compound & space group & case & method & remark & result \\
\hline
ZnLa$_{4}$Mg$_{3}$ & P4/mmm & neutral Zn antisite on the La site (Zn$_{La}$) (14-fold site), 32-atom cell, from the pure elements & GGA-PBEsol & - & E$_{form}$ 0.8 eV \\
TiSi2 & P3212 & Cr substituting for Si, 1 in 18 & vdW-DF & doubtful: it includes the strain energy of another functional's geometry & energy of substitution 1.5 eV \\
Ca2CdAsSb & Cmc21 & - & PET-MAD-S 1.6 (machine-learned potential) & - & atomic volume 28 Å³ per atom \\
Sr5N2S2 & C2/m & (110) surface, 13.4 Å film & DFT-LDA & - & theoretical electronic band gap 0.7 eV \\
GaIn$_{3}$TeSe$_{3}$ & Pm & - & r2SCAN+D3(BJ) & - & ρ 5.390 g/cm^3; mean nearest-neighbour distance 2.630 Å; lattice constant a 6.959 Å; b-axis length 4.032 Å; unit-cell edge length c 17.25 Å; β (conventional cell) 97.58 deg \\
ZrLaSi(100) surface & P4/nmm & 4.3 Å film & r²SCAN & - & WF 2.7 eV \\
BaAs$_{3}$ & C2/m & - & r²SCAN & - & G$_{VRH}$ 21.38 GPa; Hill-averaged Young's modulus 54.25 GPa; polycrystalline Poisson's ratio ν (Hill average) 0.269; polycrystalline P-wave velocity 3.575 km s⁻¹; isotropic aggregate V$_{S}$ 2.011 km s⁻¹; elastic-constant Debye temperature T$_{D}$ 218.3 K \\
Ni$_{3}$PtCo$_{3}$(0001) surface & P6$_{3}$/m & 10.2 Å film & HSE & - & total magnetic moment per atom 1.3 μ_B/atom \\